DFT-HSE06 gives nitrogen vacancy near the SiO2/GaN(1-100) interface (4.4 Å from the interface 1 plane, in GaN, coordinated to 4 Ga) (remark: one site in one model; this method missed its lab check) a thermodynamic charge transition level ε(+3/+1) referenced to the GaN valence band maximum of 0.40 eV, a trap depth below the GaN conduction band edge, +3/+1 transition of 2.81 eV, an E_t − E_v (+3/+1), a-SiO2 of 1.29 eV, a (+3/+1) charge transition level below the CBM of amorphous SiO2 of 6.18 eV, a thermodynamic charge transition level ε(+1/0) referenced to the GaN valence band maximum of 2.94 eV and a trap depth below the GaN conduction band edge, +1/0 transition of 0.27 eV.

TASK predicts that a near-interface V_Ga at Al2SiO5/GaN(0001) (interface 1: Ga-polar GaN(0001) against Al2SiO5, site 3.5 Å into GaN with 4 N neighbours) (remark: one site in one model; the defect moves or rebonds away from this site; includes a wider rearrangement of the stack; not converged with the cell's size; the same calculation in HSE06 missed its lab check) has a thermodynamic charge transition level ε(+3/+2) referenced to the GaN valence band maximum of 0.85 eV and a thermodynamic charge transition level ε(+2/-2) referenced to the GaN valence band maximum of 1.39 eV.